DFT results

Within r²SCAN, a Zn atom (neighbours O at 1.89, 1.92 and 1.92 Å; H at 1.68 Å; nearest metal Ga at 2.82 Å; 1.68 Å from the defect) at an O vacancy holding two H (charge +1; as two H on metals; the missing O was bonded to 2 In and 2 Zn; nearest metals In at 2.0 Å, In at 2.2 Å, Zn at 2.2 Å, Zn at 2.3 Å and Ga at 3.4 Å) in low-density amorphous InGaZnO4 (5.24 g/cm³) (remark: a learned potential made the glass; the isotropic part lacks core polarization; this form is never the stable one in HSE06) is found to have a ⁶⁷Zn isotropic hyperfine parameter A_iso of -42.1 MHz, a ⁶⁷Zn hyperfine coupling Axx (smallest-magnitude principal value) of -26.3 MHz, a principal value of A(⁶⁷Zn) with the second-largest magnitude of -36.7 MHz and a largest-magnitude principal value of the ⁶⁷Zn hyperfine tensor of -63.4 MHz.